L12 Cu3Pt, Fe_Pt, substitution level 1/8 | HSE12s | density of states within about 0.4 eV of the Fermi energy 0.216 states/eV per atom | spin polarisation of the electronic states near the Fermi level -15.66 % | net spin magnetisation per cell 3.703 μ_B | maximum atom-resolved spin moment 3.556 μ_B
I2KTl (R-3m), Pb_Tl, substitution level 1/7 | DFT-HSE06 | substitutional energy 1.89 eV
Ba2ZnAl7 (P-4m2), neutral Ba vacancy, 40-atom cell, from the pure elements | optPBE-vdW (remark: doubtful: it includes the strain energy of another functional's geometry) | E_f 3.20 eV
Ge2LaNi2Zr (11-20) (P-3m1), 6.3 Å thick | r2SCAN+rVV10 | specific surface energy 1.91 J m⁻²